Computed values

According to DD-RSH-CAM, Cr replacing Hf (Cr_Hf) in o-hafnium dioxide in #29 (remark: this charge state isn't settled) has a nearest-neighbor Cr-O distance (charge state -2) of 2.04 angstrom, a magnitude of the Cr displacement from its lattice site for defect charge -2 of 0.18 angstrom, a nearest-neighbor Cr-O distance (charge state -4) of 2.03 angstrom and a magnitude of the Cr displacement from its lattice site for defect charge -4 of 0.77 angstrom.
At the DFT-HSE06 level, Cr at an interstitial site (Cr_i) in wurtzite zinc(II) oxide (remark: this charge state isn't settled) shows a nearest-neighbor Cr-O distance (charge state +3) of 1.91 angstrom.
According to DFT-r2SCAN, Cr on Zr's site in Pb2ZrTiO6 in R3m has a nearest-neighbor Cr-O distance (charge state +2) of 1.66 angstrom, a magnitude of the Cr displacement from its lattice site for defect charge +2 of 0.19 angstrom, a nearest-neighbor Cr-O distance (charge state +1) of 1.63 angstrom, a magnitude of the Cr displacement from its lattice site for defect charge +1 of 0.25 angstrom, a nearest-neighbor Cr-O distance (charge state 0) of 1.78 angstrom and a magnitude of the Cr displacement from its lattice site for defect charge 0 of 0.10 angstrom.
At the DD-RSH-CAM level, Cr at an interstitial site (Cr_i) in quartz-type germanium oxide (remark: this charge state isn't settled) shows a nearest-neighbor Cr-O distance (charge state +5) of 1.72 angstrom, a nearest-neighbor Cr-O distance (charge state +3) of 2.00 angstrom, a nearest-neighbor Cr-O distance (charge state +2) of 1.98 angstrom and a nearest-neighbor Cr-O distance (charge state 0) of 1.86 angstrom.
At the DFT-r2SCAN level, Cr at an interstitial site (Cr_i) in sinoite (disilicon dinitride oxide) (remark: this charge state isn't settled) shows a nearest-neighbor Cr-O distance (charge state -1) of 2.28 angstrom and a nearest-neighbor Cr-N distance (charge state -3) of 2.11 angstrom.
According to DFT-r2SCAN, Cr at an interstitial site (Cr_i) in ferroelectric LN has a nearest-neighbor Cr-O distance (charge state +2) of 1.98 angstrom.
At the DFT-r2SCAN level, Cr at an interstitial site (Cr_i) in rutile stannic oxide (remark: this charge state isn't settled) shows a nearest-neighbor Cr-O distance (charge state +4) of 1.88 angstrom and a nearest-neighbor Cr-O distance (charge state +3) of 1.90 angstrom.
At the DD-RSH-CAM level, Cr on Sc's site in cubic Sc2O3 in Ia-3 (on the 8a site with 6 O neighbours at a mean 2.12 Å) shows a nearest-neighbor Cr-O distance (charge state +3) of 1.64 angstrom, a magnitude of the Cr displacement from its lattice site for defect charge +3 of 0.22 angstrom, a nearest-neighbor Cr-O distance (charge state +1) of 1.90 angstrom, a magnitude of the Cr displacement from its lattice site for defect charge +1 of 0.00 angstrom, a nearest-neighbor Cr-O distance (charge state 0) of 2.04 angstrom and a magnitude of the Cr displacement from its lattice site for defect charge 0 of 0.00 angstrom.
At the DFT-HSE06 level, Cr at an interstitial site (Cr_i) in corundum-type gallia (remark: this charge state isn't settled) shows a nearest-neighbor Cr-O distance (charge state +4) of 1.77 angstrom, a nearest-neighbor Cr-O distance (charge state +3) of 1.95 angstrom and a nearest-neighbor Cr-O distance (charge state +2) of 2.02 angstrom.